First-principles data

Compound & Symmetry & Theory & Result \\
\hline
AuAsTe & P$\bar{1}$ & r2SCAN+rVV10 & worst-axis resistivity scaling figure of merit ρ$_{0}$ × λ 79.7 ×10⁻¹⁶ Ω m² \\
HfPd$_{5}$Ag$_{2}$ & I4/mmm & DFT (r2SCAN) & worst-axis resistivity scaling figure of merit ρ$_{0}$ × λ 27.3 ×10⁻¹⁶ Ω m² \\
Y$_{4}$Bi$_{2}$TeSe & P2/m & r2SCAN+rVV10 & worst-axis resistivity scaling figure of merit ρ$_{0}$ × λ 23.8 ×10⁻¹⁶ Ω m² \\
Mg2Ag4In & P1 & DFT (r2SCAN) & worst-axis resistivity scaling figure of merit ρ$_{0}$ × λ 16.1 ×10⁻¹⁶ Ω m² \\
TiAl$_{2}$Si & I4/mmm & DFT (r2SCAN) & worst-axis resistivity scaling figure of merit ρ$_{0}$ × λ 16.1 ×10⁻¹⁶ Ω m² \\
Ba$_{2}$ZnGe$_{2}$ & C2/m & DFT (r2SCAN) & worst-axis resistivity scaling figure of merit ρ$_{0}$ × λ 99.0 ×10⁻¹⁶ Ω m² \\
Ta$_{4}$Ga$_{2}$C & Pbam & DFT (r2SCAN) & worst-axis resistivity scaling figure of merit ρ$_{0}$ × λ 51.3 ×10⁻¹⁶ Ω m² \\
MgIr$_{2}$Al$_{2}$ & P4/mbm & DFT (r2SCAN) & worst-axis resistivity scaling figure of merit ρ$_{0}$ × λ 16.3 ×10⁻¹⁶ Ω m² \\
Sr$_{2}$Cu$_{4}$Sn$_{3}$Ge & P$\bar{4}$m2 & DFT (r2SCAN) & worst-axis resistivity scaling figure of merit ρ$_{0}$ × λ 22.5 ×10⁻¹⁶ Ω m² \\
Ca$_{3}$WN$_{3}$ & Cmcm & DFT (r2SCAN) & worst-axis resistivity scaling figure of merit ρ$_{0}$ × λ 66.7 ×10⁻¹⁶ Ω m²; degree of transport spin polarisation 36 % \\
La$_{2}$Rh$_{3}$AuSn$_{4}$ & P$\bar{4}$m2 & DFT (r2SCAN) & worst-axis resistivity scaling figure of merit ρ$_{0}$ × λ 28.5 ×10⁻¹⁶ Ω m² \\
Y$_{3}$Mg$_{3}$AgZn$_{2}$ & P$\bar{6}$2m & DFT (r2SCAN) & worst-axis resistivity scaling figure of merit ρ$_{0}$ × λ 25.6 ×10⁻¹⁶ Ω m² \\
MgNb$_{4}$Pt$_{5}$ & P4/mmm & DFT (r2SCAN) & worst-axis resistivity scaling figure of merit ρ$_{0}$ × λ 24.3 ×10⁻¹⁶ Ω m² \\
NbRh & Pmma & DFT (r2SCAN) & worst-axis resistivity scaling figure of merit ρ$_{0}$ × λ 12.4 ×10⁻¹⁶ Ω m² \\
Pd$_{7}$Al$_{2}$Sn & I4/mmm & DFT (r2SCAN) & worst-axis resistivity scaling figure of merit ρ$_{0}$ × λ 17.9 ×10⁻¹⁶ Ω m² \\
TmPtAl & Pnma & DFT (r2SCAN) & worst-axis resistivity scaling figure of merit ρ$_{0}$ × λ 25.9 ×10⁻¹⁶ Ω m² \\